r2SCAN gives Sc<sub>3</sub>As<sub>2</sub>Se (Immm) a mass density of 4.920 g/cc, an average nearest-neighbor distance of 2.703 Å, an a of 3.866 Å, a lattice constant b of 5.464 Å, a lattice constant c of 11.62 Å and a mean As-site bond distance (CN = 6) of 2.716 Å.